DFT results

Task: estimate the WC result for Na2PtSi2 in P-3m1, #164.
Answer: formation energy 0.14 eV per atom